Calculated properties

## the reaction C2H5* → C2H4* + H* on Si-terminated C49-TiSi2(021) (axes a < c < b)
r2SCAN+rVV10//rev-vdW-DF2 results
remark: the same calculation in rev-vdW-DF2 missed its lab check
energy barrier for the surface reaction from the adsorbed initial state: 1.71 eV

## reaction H2* → 2 H* on Mo/N-terminated β-Mo2N(001)
optB88-vdW//rev-vdW-DF2 results
remark: the same calculation in rev-vdW-DF2 missed its lab check
energy barrier for the surface reaction from the adsorbed initial state: 0.19 eV
apparent activation energy relative to the gas-phase reactant: -0.36 eV

## reaction Ru(Me-amd)2(CO)2* → Ru(CH3NC(CH3)NCH2)(Me-amd)(CO)2* + H* on Ru(0001) precovered with 5.0 O per nm², 1.59 nm² cell, Me-amd: N,N'-dimethylacetamidinate
rev-vdW-DF2 results
remark: this method missed its lab check on clean surfaces' barriers
energy barrier for the surface reaction from the adsorbed initial state: 0.72 eV
apparent activation energy relative to the gas-phase reactant: -2.30 eV
transition-state destabilisation relative to the clean surface, both energies referenced to the gas (positive = less stable): 0.69 eV

## the reaction MoCp(CO)2(NO)* → Mo(CO)2(NO)* + (Cp)* on Mo(110)
r2SCAN+rVV10//rev-vdW-DF2 results
remark: the same calculation in rev-vdW-DF2 missed its lab check; it probably has a faster way to split; DFT didn't follow the whole path
energy barrier for the surface reaction from the adsorbed initial state: 2.89 eV
apparent activation energy relative to the gas-phase reactant: -3.88 eV

## reaction acac* → CH3C(CH)O* + CH3CO* on Ir(211), acac: acetylacetonate
rev-vdW-DF2 results
remark: this method missed its lab check
energy barrier for the surface reaction from the adsorbed initial state: 0.65 eV

## AlH2(N(CH3)2)* → AlH2* + N(CH3)2* on the Al-terminated Al3Ta(110) surface
optB88-vdW//rev-vdW-DF2 results
remark: the same calculation in rev-vdW-DF2 missed its lab check
energy barrier for the surface reaction from the adsorbed initial state: 1.00 eV
apparent activation energy relative to the gas-phase reactant: -1.43 eV

## O2_ad → 2 O_ad on Rh(111)
rev-vdW-DF2 results
remark: this method missed its lab check
energy barrier for the surface reaction from the adsorbed initial state: 0.09 eV
apparent activation energy relative to the gas-phase reactant: -1.61 eV

## the reaction Al(CH3CH(CH2)CH3)3* → Al(CH3CH(CH2)CH3)2* + CH3CH(CH2)CH3* on Al/Ni-terminated NiAl(110)
RPBE//rev-vdW-DF2 results
remark: the reactant is unbound in this method, so this means little
energy barrier for the surface reaction from the adsorbed initial state: 0.24 eV

## MoO2Cl2* → MoOCl2* + O* on Si-terminated tetragonal MoSi2(112) with 7.3 O/nm² preadsorbed, simulation cell of 1.24 nm² in the surface plane
RPBE//rev-vdW-DF2 results
remark: the surface itself rearranges; an adsorbed state may be short-lived; it may split as it lands; the layer has a lower arrangement that the search missed; may include a further rebuilding of the surface; only an estimate, as no saddle converged
energy barrier for the surface reaction from the adsorbed initial state: 0.25 eV

## bond scission of adsorbed CH3CH(CH)NC(CH3)NCH(CH3)CH3 that gives CH3CH(CH)NC(CH3)NCH(CH2)CH3* and H* on cobalt (0001)
RPBE//rev-vdW-DF2 results
energy barrier for the surface reaction from the adsorbed initial state: 0.95 eV

## elementary step CH2NCCH* → CH2NCC* + H* at the Ni/Si-terminated (111) surface of NiSi
optB88-vdW//rev-vdW-DF2 results
remark: the same calculation in rev-vdW-DF2 missed its lab check; the surface itself rearranges; the barrier may be too low, as DFT didn't follow the whole path
energy barrier for the surface reaction from the adsorbed initial state: 1.69 eV
apparent activation energy relative to the gas-phase reactant: -1.93 eV

## SiH2SiH2* → 2 SiH2* on Si-terminated Mo5Si3(110)
rev-vdW-DF2 results
remark: this method missed its lab check; the saddle has no imaginary mode on a rigid slab
energy barrier for the surface reaction from the adsorbed initial state: 0.25 eV

## the reaction cyclo[CH2CH2CH2CH2CH2]* → cyclo[CH2CH2CH2CH2CH]* + H* on Ni-terminated δ-Ni2Si(100) (axes b < a < c)
optB88-vdW//rev-vdW-DF2 results
remark: the same calculation in rev-vdW-DF2 missed its lab check
energy barrier for the surface reaction from the adsorbed initial state: 0.96 eV
apparent activation energy relative to the gas-phase reactant: 0.20 eV

## elementary step W(CH3NCH2)* → W* + CH3NCH2* on the Si-terminated (112) surface of the tetragonal polymorph of WSi2
r2SCAN+rVV10//rev-vdW-DF2 results
remark: the same calculation in rev-vdW-DF2 missed its lab check; an earlier saddle may be higher
energy barrier for the surface reaction from the adsorbed initial state: 1.65 eV

## the reaction CN* → C* + N* on Ru/Si-terminated CsCl-type RuSi(110)
r2SCAN+rVV10//rev-vdW-DF2 results
remark: the same calculation in rev-vdW-DF2 missed its lab check
energy barrier for the surface reaction from the adsorbed initial state: 2.19 eV

## reaction Al(CH3CH(CH2)CH3)2(iPr-amd)* → Al(CH3CH(CH2)CH3)(iPr-amd)* + CH3CH(CH2)CH3* on Al-terminated θ-CuAl2(001), iPr-amd: N,N'-diisopropylacetamidinate
r2SCAN+rVV10//rev-vdW-DF2 results
remark: the same calculation in rev-vdW-DF2 missed its lab check
energy barrier for the surface reaction from the adsorbed initial state: 0.91 eV
apparent activation energy relative to the gas-phase reactant: -0.19 eV

## bond scission of adsorbed CH3CH that gives CH2CH* and H* on platinum (111)
optB88-vdW//rev-vdW-DF2 results
remark: the same calculation in rev-vdW-DF2 missed its lab check
energy barrier for the surface reaction from the adsorbed initial state: 0.68 eV

## formation of 2 CH2* from adsorbed C2H4 on the Si-terminated (011) facet of PtSi (axis lengths c > a > b)
optB88-vdW//rev-vdW-DF2 results
remark: the same calculation in rev-vdW-DF2 missed its lab check
energy barrier for the surface reaction from the adsorbed initial state: 2.26 eV
apparent activation energy relative to the gas-phase reactant: 0.49 eV

## dissociation of adsorbed W(C2H4) into W* and C2H4* on W(110)
RPBE//rev-vdW-DF2 results
energy barrier for the surface reaction from the adsorbed initial state: 0.35 eV

## reaction Ru(Me-amd)(CO)2* → Ru(Me-amd)(CO)* + CO* on Al-terminated RuAl(100), Me-amd: N,N'-dimethylacetamidinate
optB88-vdW//rev-vdW-DF2 results
remark: the same calculation in rev-vdW-DF2 missed its lab check; the saddle has no imaginary mode on a rigid slab; the barrier may be too low, as DFT didn't follow the whole path
energy barrier for the surface reaction from the adsorbed initial state: 1.44 eV

## reaction Hf(N(CH3)2)2N* → Hf(N(CH3)2)2* + N* on Hf/N-terminated HfN(100)
r2SCAN+rVV10//rev-vdW-DF2 results
remark: the same calculation in rev-vdW-DF2 missed its lab check; the program warned about an electronic state
energy barrier for the surface reaction from the adsorbed initial state: 3.23 eV

## the reaction CH3C(CH)O* → CH3C(C)O* + H* on Cu(111)
RPBE//rev-vdW-DF2 results
energy barrier for the surface reaction from the adsorbed initial state: 1.53 eV

## reaction Ni(iPr-dad)* → Ni* + iPr-dad* on Si-terminated NiSi2(111), iPr-dad: 1,4-diisopropyl-1,4-diazabutadiene
RPBE//rev-vdW-DF2 results
remark: the saddle has no imaginary mode on a rigid slab; the barrier may be too low, as DFT didn't follow the whole path
energy barrier for the surface reaction from the adsorbed initial state: 0.46 eV

## Ta(NH2)I3* isomerization to Ta(HI)(NH)I2* on ε-TaN(10-11) (N termination)
r2SCAN+rVV10//rev-vdW-DF2 results
remark: the same calculation in rev-vdW-DF2 missed its lab check; the barrier may be far too high, as the path may not begin at the reactant's lowest pose; only an estimate, as no saddle converged
energy barrier for the surface reaction from the adsorbed initial state: 1.92 eV

## the reaction AlI3* → AlI2* + I* on Al/Co-terminated CoAl(110)
r2SCAN+rVV10//rev-vdW-DF2 results
remark: the same calculation in rev-vdW-DF2 missed its lab check; an adsorbate has partly split; it probably has a faster way to split; the slab's lower magnetic state isn't used
energy barrier for the surface reaction from the adsorbed initial state: 0.19 eV

## the reaction CH2CHC* → CH2CC* + H* on Al-terminated Al3Ti(110)
r2SCAN+rVV10//rev-vdW-DF2 results
remark: the same calculation in rev-vdW-DF2 missed its lab check
energy barrier for the surface reaction from the adsorbed initial state: 1.19 eV

## bond scission of adsorbed CH2COH that gives CHCOH* and H* on nickel (111)
r2SCAN+rVV10//rev-vdW-DF2 results
remark: the same calculation in rev-vdW-DF2 missed its lab check; the saddle is mainly another motion than the bond's breaking
energy barrier for the surface reaction from the adsorbed initial state: 0.24 eV

## dissociation of adsorbed MoBr3 into MoBr2* and Br* on Si-terminated Mo3Si(110)
RPBE//rev-vdW-DF2 results
energy barrier for the surface reaction from the adsorbed initial state: 0.12 eV